| compound | space group | case | method | remark | transverse orbital magnetoresistance Δρ/ρ (averaged over three axes, with field times mean free path at 100 T nm) [%] | transverse orbital magnetoresistance Δρ/ρ (averaged over three axes, with field times mean free path at 1000 T nm) [%] | longitudinal orbital magnetoresistance Δρ/ρ (averaged over three axes, with field times mean free path at 100 T nm) [%] | longitudinal orbital magnetoresistance Δρ/ρ (averaged over three axes, with field times mean free path at 1000 T nm) [%] |
|---|---|---|---|---|---|---|---|---|
| rhombohedral Ni3Se2 | R32 | after r2SCAN structural relaxation | r2SCAN with spin–orbit coupling + Boltzmann transport with a constant mean free path | not checked against measurements | 0.48 | 19 | 0.15 | 5.2 |